r2SCAN0 gives the Sn_Bi defect (next to 6 S) in Bi₂Sb₂S₃Te₃ (Cm, No. 8) (1 of 6 replaced) (remark: doubtful) a total spin magnetic moment of the cell of 0.000 μB and a max. atomic spin moment ms of 0.000 μB.